| crystal | system | method | remark | result |
|---|---|---|---|---|
| initially clean InP(110) with 2.0 adsorbed HF molecules per nm² | reaction HF(g) → HF(surface, split or whole), 1.47 nm² slab cell | rev-vdW-DF2//r²SCAN+rVV10 | r2SCAN+rVV10 missed its lab check on metals; a rebuilt layer, which a real surface needn't reach | cumulative average reaction energy up to this coverage, starting from zero -0.97 eV; mean ΔE_rxn from 0.7 nm⁻² up to this coverage -1.05 eV |
| initially clean NiAl(110) after adsorption of 1.1 F atoms per nm² | reaction 1/2 F2(g) → F(surface), 0.92 nm² slab cell | RPBE//r²SCAN+rVV10 | r2SCAN+rVV10 missed its lab check | cumulative average reaction energy up to this coverage, starting from zero -3.42 eV |
| fluorine-modified In2O3(111) (bixbyite, bare starting surface, 1.7 substitutions/nm², each replacing one O with 2 F) | reaction O(surface) + F2(g) → 2 F(surface) + 1/2 O2(g), 1.78 nm² slab cell | HSE06//r²SCAN+rVV10 | not checked against measurements | cumulative average reaction energy up to this coverage, starting from zero -5.17 eV |
| Ru(0001) surface carrying 1.3 adsorbed hydrogen atoms per nm², with no termination before adsorption | reaction 1/2 H2(g) → H(surface), 0.76 nm² slab cell | rev-vdW-DF2//r²SCAN+rVV10 | r2SCAN+rVV10 missed its lab check | cumulative average reaction energy up to this coverage, starting from zero -0.59 eV |